We ran PET-OMat-S (machine-learned potential) on a neutral Se vacancy in Fe2Te3Se (Pm) (24-atom cell, from the pure elements) and found that its ΔEf is 2.73 eV.